Relaxed structures from a DFT study of the reaction In(CH3)3(g) → In(CH3)2* + CH3* (dissociative adsorption; In(CH3)2 goes to the Ge rest atom and CH3 to the Ge adatom) at an adatom and the nearest rest atom (bare Ge and bare Ge) on clean Ge(111)-2×2 with adatoms

They can include metastable forms and reference structures, such as a clean host or a free molecule. Learned potentials proposed many of the starting structures, and made any amorphous part.

A slab (C3Ge99H21In), relaxed in r2SCAN+rVV10 with the first 36 atoms held:
124
Lattice="13.8573 0 0 6.9286 12.0007 0 0 0 30" pbc="T T F"
H 0 0 6
H 6.929 0 6
H 3.464 2 6
H 10.393 2 6
H 6.929 4 6
H 13.857 4 6
H 3.464 6 6
H 10.393 6 6
H 6.929 8.001 6
H 13.857 8.001 6
H 10.393 10.001 6
H 17.322 10.001 6
Ge 0 0 7.54
Ge 6.929 0 7.54
Ge 3.464 2 7.54
Ge 10.393 2 7.54
Ge 6.929 4 7.54
Ge 13.857 4 7.54
Ge 3.464 6 7.54
Ge 10.393 6 7.54
Ge 6.929 8.001 7.54
Ge 13.857 8.001 7.54
Ge 10.393 10.001 7.54
Ge 17.322 10.001 7.54
Ge 2.309 0 8.357
Ge 9.238 0 8.357
Ge 5.774 2 8.357
Ge 12.703 2 8.357
Ge 2.309 4 8.357
Ge 9.238 4 8.357
Ge 5.774 6 8.357
Ge 12.703 6 8.357
Ge 9.238 8.001 8.357
Ge 16.167 8.001 8.357
Ge 5.774 10.001 8.357
Ge 12.703 10.001 8.357
Ge 2.303 0.008 10.807
Ge 5.774 2 10.76
Ge 12.708 2.001 10.807
Ge 9.234 4.01 10.807
Ge 16.161 3.993 10.807
Ge 5.783 6.002 10.808
Ge 12.702 6.001 10.761
Ge 9.235 7.996 10.807
Ge 16.163 8.006 10.806
Ge 5.773 10.001 10.761
Ge 12.711 10 10.808
Ge 16.163 11.993 10.807
Ge 4.63 0.019 11.594
Ge 8.062 2 11.593
Ge 4.63 3.981 11.593
Ge 11.559 4.02 11.599
Ge 14.989 6 11.598
Ge 4.631 8.02 11.598
Ge 11.56 7.98 11.598
Ge 8.06 10.001 11.598
Ge 18.488 11.98 11.598
Ge 15.008 2 11.665
Ge 8.085 6.004 11.665
Ge 15.014 9.997 11.665
Ge 4.658 0.071 14.044
Ge 8.001 2.002 14.044
Ge 4.66 3.929 14.043
Ge 15.002 2.002 14.137
Ge 11.588 4.075 14.051
Ge 8.086 6.01 14.137
Ge 14.925 6.002 14.051
Ge 11.591 7.926 14.05
Ge 18.518 8.075 14.05
Ge 7.996 10.003 14.051
Ge 15.015 9.995 14.137
Ge 18.518 11.926 14.05
Ge 10.394 1.998 14.481
Ge 3.464 6 14.481
Ge 10.392 9.997 14.48
Ge 13.86 0.008 15.007
Ge 3.448 2 14.982
Ge 6.936 4.015 14.981
Ge 13.86 3.994 15.007
Ge 10.384 6.001 15.007
Ge 6.932 7.995 15.006
Ge 13.861 8.008 15.007
Ge 17.313 10 15.007
Ge 13.864 11.988 14.982
Ge 10.394 2.02 16.872
Ge 17.308 6.026 16.872
Ge 10.382 10.012 16.871
Ge 6.869 0.105 17.475
Ge 3.577 2.011 17.475
Ge 6.865 3.909 17.474
Ge 13.767 4.152 17.512
Ge 10.561 6.015 17.511
Ge 13.768 7.859 17.511
Ge 6.845 8.156 17.512
Ge 17.489 10.008 17.511
Ge 20.691 11.863 17.511
Ge 9.3 0.1 18.035
Ge 12.592 2.007 18.039
Ge 9.295 3.921 18.041
Ge 16.212 4.109 18.036
Ge 5.659 6.017 18.035
Ge 16.214 7.92 18.044
Ge 9.29 8.101 18.038
Ge 12.588 9.998 18.037
Ge 9.28 11.912 18.04
Ge 5.772 2.005 18.558
Ge 12.701 6.005 18.771
Ge 19.629 10.005 18.77
Ge 10.379 2.005 19.473
Ge 3.468 5.996 19.473
Ge 10.395 10.016 19.473
H 7.853 0.181 21.224
H 3.136 1.13 21.19
H 3.137 2.902 21.215
H 7.851 3.844 21.224
H 6.317 4.729 21.188
H 13.249 11.293 21.207
In 5.766 2.011 21.364
C 6.854 0.13 21.662
C 3.591 2.009 21.651
C 6.849 3.896 21.654
H 3.35 1.994 22.717
H 6.95 4.115 22.719
H 13.891 11.922 22.729

A slab (C3Ge99H21In), relaxed in r2SCAN+rVV10 with the first 36 atoms held:
124
Lattice="13.8573 0 0 6.9286 12.0007 0 0 0 30" pbc="T T F"
H 0 0 6
H 6.929 0 6
H 3.464 2 6
H 10.393 2 6
H 6.929 4 6
H 13.857 4 6
H 3.464 6 6
H 10.393 6 6
H 6.929 8.001 6
H 13.857 8.001 6
H 10.393 10.001 6
H 17.322 10.001 6
Ge 0 0 7.54
Ge 6.929 0 7.54
Ge 3.464 2 7.54
Ge 10.393 2 7.54
Ge 6.929 4 7.54
Ge 13.857 4 7.54
Ge 3.464 6 7.54
Ge 10.393 6 7.54
Ge 6.929 8.001 7.54
Ge 13.857 8.001 7.54
Ge 10.393 10.001 7.54
Ge 17.322 10.001 7.54
Ge 2.309 0 8.357
Ge 9.238 0 8.357
Ge 5.774 2 8.357
Ge 12.703 2 8.357
Ge 2.309 4 8.357
Ge 9.238 4 8.357
Ge 5.774 6 8.357
Ge 12.703 6 8.357
Ge 9.238 8.001 8.357
Ge 16.167 8.001 8.357
Ge 5.774 10.001 8.357
Ge 12.703 10.001 8.357
Ge 2.304 0.007 10.808
Ge 5.774 2 10.761
Ge 12.71 2 10.807
Ge 2.304 3.994 10.808
Ge 9.234 4.008 10.808
Ge 5.782 6.001 10.808
Ge 12.702 6 10.758
Ge 9.234 7.994 10.807
Ge 16.162 8.008 10.807
Ge 5.773 10.001 10.758
Ge 12.71 10 10.808
Ge 16.163 11.994 10.808
Ge 4.631 0.019 11.596
Ge 8.06 2 11.597
Ge 4.631 3.98 11.596
Ge 11.56 4.021 11.596
Ge 14.988 6 11.596
Ge 4.631 8.021 11.596
Ge 11.56 7.978 11.595
Ge 8.059 9.999 11.596
Ge 18.489 11.979 11.596
Ge 1.154 2 11.667
Ge 8.084 6 11.668
Ge 15.012 10 11.668
Ge 4.656 0.069 14.048
Ge 8.004 2.001 14.048
Ge 4.658 3.932 14.047
Ge 11.59 4.075 14.046
Ge 14.925 6.003 14.046
Ge 11.589 7.925 14.045
Ge 18.517 8.077 14.046
Ge 7.996 10 14.046
Ge 18.52 11.927 14.046
Ge 15.006 2.001 14.142
Ge 8.084 6.005 14.142
Ge 15.013 9.999 14.143
Ge 10.4 1.999 14.48
Ge 17.318 6.006 14.48
Ge 10.389 9.993 14.479
Ge 0.004 0.006 15.004
Ge 3.453 2 14.991
Ge 6.933 4.009 14.992
Ge 13.861 3.995 15.003
Ge 10.385 5.999 15.003
Ge 6.93 7.994 15.004
Ge 13.859 8.007 15.004
Ge 17.314 10.002 15.004
Ge 13.861 11.993 14.992
Ge 10.388 2.014 16.866
Ge 17.311 6.018 16.866
Ge 10.382 10.012 16.865
Ge 6.868 0.102 17.492
Ge 3.575 2.009 17.491
Ge 6.865 3.907 17.492
Ge 13.771 4.151 17.506
Ge 10.559 6.007 17.506
Ge 13.764 7.862 17.507
Ge 6.839 8.149 17.508
Ge 17.487 10.011 17.507
Ge 20.697 11.86 17.507
Ge 9.305 0.105 18.044
Ge 12.597 2.004 18.024
Ge 9.302 3.91 18.047
Ge 16.215 4.116 18.041
Ge 5.648 6.014 18.045
Ge 16.211 7.922 18.029
Ge 9.286 8.095 18.024
Ge 12.576 9.995 18.044
Ge 9.284 11.9 18.048
Ge 5.77 2.003 18.586
Ge 12.7 6.003 18.763
Ge 19.629 10.003 18.764
Ge 10.389 2.005 19.483
Ge 17.318 6.001 19.482
Ge 10.39 10.006 19.482
H 8.366 2.901 21.348
H 3.681 3.813 21.32
H 3.682 0.178 21.391
H 8.37 1.114 21.379
In 5.758 2.001 21.4
H 12.163 11.291 21.361
H 5.221 4.713 21.454
C 4.689 0.124 21.808
C 7.92 2.014 21.8
C 4.652 3.855 21.815
H 8.113 2.033 22.874
H 4.489 3.968 22.889
H 11.542 11.954 22.884

A slab (C3Ge99H21In), relaxed in r2SCAN+rVV10 with the first 36 atoms held:
124
Lattice="13.8573 0 0 6.9286 12.0007 0 0 0 30" pbc="T T F"
H 0 0 6
H 6.929 0 6
H 3.464 2 6
H 10.393 2 6
H 6.929 4 6
H 13.857 4 6
H 3.464 6 6
H 10.393 6 6
H 6.929 8.001 6
H 13.857 8.001 6
H 10.393 10.001 6
H 17.322 10.001 6
Ge 0 0 7.54
Ge 6.929 0 7.54
Ge 3.464 2 7.54
Ge 10.393 2 7.54
Ge 6.929 4 7.54
Ge 13.857 4 7.54
Ge 3.464 6 7.54
Ge 10.393 6 7.54
Ge 6.929 8.001 7.54
Ge 13.857 8.001 7.54
Ge 10.393 10.001 7.54
Ge 17.322 10.001 7.54
Ge 2.309 0 8.357
Ge 9.238 0 8.357
Ge 5.774 2 8.357
Ge 12.703 2 8.357
Ge 2.309 4 8.357
Ge 9.238 4 8.357
Ge 5.774 6 8.357
Ge 12.703 6 8.357
Ge 9.238 8.001 8.357
Ge 16.167 8.001 8.357
Ge 5.774 10.001 8.357
Ge 12.703 10.001 8.357
Ge 2.305 0.007 10.807
Ge 5.774 2 10.76
Ge 12.71 2 10.808
Ge 2.304 3.992 10.808
Ge 9.233 4.007 10.807
Ge 5.781 6.001 10.808
Ge 12.702 5.999 10.759
Ge 9.233 7.992 10.807
Ge 16.161 8.009 10.807
Ge 12.711 10.001 10.807
Ge 19.629 10 10.76
Ge 16.161 11.993 10.808
Ge 4.631 0.019 11.596
Ge 8.06 1.999 11.596
Ge 4.631 3.979 11.596
Ge 11.559 4.019 11.596
Ge 14.989 5.999 11.594
Ge 11.559 7.979 11.593
Ge 18.486 8.02 11.598
Ge 8.059 10 11.593
Ge 18.487 11.979 11.597
Ge 1.154 1.998 11.668
Ge 8.083 5.998 11.668
Ge 15.011 9.999 11.67
Ge 4.661 0.075 14.047
Ge 8 2.001 14.046
Ge 4.661 3.926 14.047
Ge 11.588 4.074 14.046
Ge 14.927 6.002 14.044
Ge 11.59 7.927 14.042
Ge 7.996 10.001 14.043
Ge 18.517 11.927 14.047
Ge 15.01 1.999 14.143
Ge 8.081 5.999 14.143
Ge 18.516 8.077 14.05
Ge 15.009 10 14.146
Ge 10.395 1.999 14.486
Ge 3.464 5.999 14.476
Ge 10.393 9.999 14.468
Ge 0.002 0.005 15.002
Ge 3.454 1.999 15
Ge 6.931 4.004 15.003
Ge 13.861 3.995 14.995
Ge 10.385 6.002 14.996
Ge 6.932 7.992 14.998
Ge 13.859 8.005 15.002
Ge 17.31 10.003 15.009
Ge 13.861 11.995 15.002
Ge 10.376 1.996 16.876
Ge 17.316 6.015 16.867
Ge 10.37 10.013 16.857
Ge 6.84 0.144 17.503
Ge 3.625 2.003 17.5
Ge 6.825 3.854 17.508
Ge 13.778 4.155 17.496
Ge 10.559 6.018 17.496
Ge 13.765 7.857 17.504
Ge 6.841 8.145 17.498
Ge 17.486 10.009 17.514
Ge 6.841 11.846 17.506
Ge 12.608 2.002 17.996
Ge 9.277 3.93 18.004
Ge 16.221 4.097 18.026
Ge 5.662 6.003 18.03
Ge 16.212 7.916 18.033
Ge 9.285 8.1 18.025
Ge 12.585 9.999 18.007
Ge 9.285 11.913 18.035
Ge 9.284 0.096 18.062
Ge 5.762 1.991 18.762
Ge 12.698 5.998 18.76
Ge 5.774 9.99 18.765
Ge 10.44 2.114 19.473
Ge 17.316 6.003 19.462
Ge 10.4 9.999 19.451
H 15.046 9.834 20.196
H 13.754 10.977 20.651
C 14.703 10.536 20.957
In 9.246 0.106 21.349
H 7.735 2.449 21.253
H 12.02 0.198 21.634
H 18.41 10.513 21.681
H 14.551 9.986 21.889
C 8.354 2 22.03
C 18.174 11.527 22.002
H 9.096 2.723 22.368
H 7.708 1.739 22.872
H 18.181 11.565 23.094

A slab (C3Ge99H21In), relaxed in r2SCAN+rVV10 with the first 36 atoms held:
124
Lattice="13.8573 0 0 6.9286 12.0007 0 0 0 30" pbc="T T F"
H 0 0 6
H 6.929 0 6
H 3.464 2 6
H 10.393 2 6
H 6.929 4 6
H 13.857 4 6
H 3.464 6 6
H 10.393 6 6
H 6.929 8.001 6
H 13.857 8.001 6
H 10.393 10.001 6
H 17.322 10.001 6
Ge 0 0 7.54
Ge 6.929 0 7.54
Ge 3.464 2 7.54
Ge 10.393 2 7.54
Ge 6.929 4 7.54
Ge 13.857 4 7.54
Ge 3.464 6 7.54
Ge 10.393 6 7.54
Ge 6.929 8.001 7.54
Ge 13.857 8.001 7.54
Ge 10.393 10.001 7.54
Ge 17.322 10.001 7.54
Ge 2.309 0 8.357
Ge 9.238 0 8.357
Ge 5.774 2 8.357
Ge 12.703 2 8.357
Ge 2.309 4 8.357
Ge 9.238 4 8.357
Ge 5.774 6 8.357
Ge 12.703 6 8.357
Ge 9.238 8.001 8.357
Ge 16.167 8.001 8.357
Ge 5.774 10.001 8.357
Ge 12.703 10.001 8.357
Ge 2.304 0.009 10.812
Ge 5.769 2 10.753
Ge 12.7 2.001 10.804
Ge 9.236 4.008 10.807
Ge 16.159 3.996 10.81
Ge 5.783 6.007 10.81
Ge 12.706 6.007 10.757
Ge 9.238 8.001 10.809
Ge 16.162 8.01 10.814
Ge 5.777 9.997 10.757
Ge 12.713 9.999 10.811
Ge 16.166 11.995 10.806
Ge 4.634 0.017 11.597
Ge 8.048 1.998 11.579
Ge 4.631 3.984 11.589
Ge 11.567 4.035 11.588
Ge 14.99 6.002 11.608
Ge 11.561 7.981 11.607
Ge 18.487 8.022 11.608
Ge 8.06 10.003 11.608
Ge 18.495 11.966 11.59
Ge 15 2.002 11.657
Ge 8.09 6.006 11.658
Ge 15.014 10.005 11.675
Ge 8.022 1.999 14.012
Ge 4.671 3.934 14.041
Ge 11.582 4.067 14.023
Ge 18.513 11.935 14.027
Ge 4.671 0.064 14.052
Ge 14.98 2.004 14.127
Ge 8.097 6.021 14.128
Ge 14.922 5.994 14.069
Ge 11.587 7.919 14.067
Ge 18.51 8.086 14.069
Ge 7.992 10.017 14.068
Ge 15.017 10.005 14.157
Ge 10.4 1.999 14.461
Ge 3.467 5.998 14.486
Ge 10.392 9.996 14.49
Ge 3.435 1.999 14.928
Ge 6.961 4.014 14.948
Ge 6.948 0.009 15.009
Ge 13.843 0.018 15.026
Ge 13.842 3.99 15.021
Ge 10.388 5.986 15.02
Ge 6.932 7.997 15.007
Ge 13.864 8.011 15.014
Ge 17.314 10.019 15.032
Ge 10.392 2.007 16.787
Ge 17.308 6.026 16.889
Ge 10.376 10.005 16.889
Ge 3.504 2.004 17.405
Ge 6.953 3.952 17.431
Ge 6.951 0.05 17.526
Ge 13.722 4.113 17.533
Ge 10.547 5.969 17.531
Ge 13.767 7.854 17.523
Ge 6.847 8.157 17.516
Ge 17.479 10.053 17.547
Ge 20.651 11.902 17.538
Ge 16.18 4.107 18.032
Ge 5.672 6.006 18.04
Ge 16.222 7.933 18.035
Ge 9.293 8.077 18.038
Ge 9.251 11.901 18.049
Ge 9.386 0.208 18.14
Ge 12.466 2.007 18.12
Ge 9.373 3.814 18.108
Ge 12.579 9.988 18.073
Ge 5.758 2.025 18.321
Ge 12.695 5.999 18.77
Ge 5.778 10.005 18.772
Ge 3.471 5.973 19.489
Ge 10.374 10.002 19.49
Ge 10.393 2.027 19.688
In 5.281 2.888 20.766
H 2.658 2.11 20.882
H 7.654 4.258 20.998
C 10.366 2.051 21.659
C 3.403 2.284 21.658
C 6.817 4.113 21.681
H 6.396 5.085 21.944
H 10.894 1.174 22.033
H 9.333 2.038 22.003
H 10.858 2.958 22.009
H 3.555 1.353 22.209
H 3.04 3.046 22.347
H 7.175 3.634 22.594

A slab (C3Ge99H21In), relaxed in r2SCAN+rVV10 with the first 36 atoms held:
124
Lattice="13.8573 0 0 6.9286 12.0007 0 0 0 30" pbc="T T F"
H 0 0 6
H 6.929 0 6
H 3.464 2 6
H 10.393 2 6
H 6.929 4 6
H 13.857 4 6
H 3.464 6 6
H 10.393 6 6
H 6.929 8.001 6
H 13.857 8.001 6
H 10.393 10.001 6
H 17.322 10.001 6
Ge 0 0 7.54
Ge 6.929 0 7.54
Ge 3.464 2 7.54
Ge 10.393 2 7.54
Ge 6.929 4 7.54
Ge 13.857 4 7.54
Ge 3.464 6 7.54
Ge 10.393 6 7.54
Ge 6.929 8.001 7.54
Ge 13.857 8.001 7.54
Ge 10.393 10.001 7.54
Ge 17.322 10.001 7.54
Ge 2.309 0 8.357
Ge 9.238 0 8.357
Ge 5.774 2 8.357
Ge 12.703 2 8.357
Ge 2.309 4 8.357
Ge 9.238 4 8.357
Ge 5.774 6 8.357
Ge 12.703 6 8.357
Ge 9.238 8.001 8.357
Ge 16.167 8.001 8.357
Ge 5.774 10.001 8.357
Ge 12.703 10.001 8.357
Ge 2.301 0.007 10.81
Ge 5.768 2.002 10.753
Ge 12.7 2.002 10.804
Ge 9.237 4.009 10.806
Ge 16.161 3.994 10.812
Ge 5.784 6.005 10.811
Ge 12.706 6.007 10.756
Ge 9.233 7.994 10.814
Ge 16.166 8.003 10.809
Ge 5.777 9.997 10.757
Ge 12.711 9.997 10.81
Ge 16.165 11.996 10.807
Ge 4.63 0.018 11.589
Ge 8.048 2.004 11.579
Ge 4.634 3.984 11.597
Ge 11.567 4.036 11.59
Ge 14.989 5.999 11.607
Ge 4.633 8.021 11.607
Ge 11.558 7.98 11.607
Ge 8.06 10 11.608
Ge 18.495 11.968 11.589
Ge 15 2 11.658
Ge 8.085 5.997 11.676
Ge 15.018 9.996 11.658
Ge 4.671 0.07 14.042
Ge 8.021 2.007 14.011
Ge 11.584 4.07 14.026
Ge 18.511 11.938 14.025
Ge 14.981 2 14.128
Ge 4.671 3.94 14.053
Ge 14.92 5.989 14.066
Ge 11.582 7.918 14.068
Ge 18.515 8.087 14.067
Ge 7.993 10.012 14.068
Ge 15.026 9.984 14.128
Ge 8.087 6 14.157
Ge 10.399 2.004 14.462
Ge 17.32 6.005 14.488
Ge 10.395 10.003 14.484
Ge 3.435 2.003 14.93
Ge 13.891 11.99 14.947
Ge 13.842 0.013 15.022
Ge 6.947 3.994 15.011
Ge 13.843 3.986 15.023
Ge 10.386 5.985 15.03
Ge 6.935 7.993 15.013
Ge 13.861 8.007 15.006
Ge 17.316 10.019 15.023
Ge 10.391 2.009 16.788
Ge 17.308 6.027 16.887
Ge 10.379 10.005 16.888
Ge 6.958 0.057 17.429
Ge 3.506 2.015 17.407
Ge 6.948 3.959 17.529
Ge 13.725 4.109 17.535
Ge 10.551 5.964 17.544
Ge 13.771 7.853 17.515
Ge 6.844 8.158 17.524
Ge 17.474 10.049 17.535
Ge 20.648 11.898 17.535
Ge 16.182 4.117 18.041
Ge 16.217 7.939 18.044
Ge 9.299 8.083 18.031
Ge 12.602 10.002 18.038
Ge 9.249 11.91 18.037
Ge 9.375 0.2 18.113
Ge 12.468 2.001 18.118
Ge 9.384 3.805 18.141
Ge 5.651 6.022 18.073
Ge 5.76 1.978 18.323
Ge 12.705 6 18.771
Ge 19.624 10.008 18.771
Ge 17.3 6.008 19.488
Ge 10.403 10.035 19.487
Ge 10.398 1.99 19.69
In 5.279 1.071 20.753
H 2.694 1.988 20.861
H 14.595 11.724 21.019
C 3.384 1.646 21.632
C 10.393 1.969 21.661
C 13.762 11.895 21.7
H 10.898 1.067 22.006
H 9.364 1.975 22.019
H 10.919 2.851 22.027
H 13.352 10.935 22.015
H 2.942 0.803 22.164
H 3.553 2.459 22.34
H 7.194 0.422 22.585
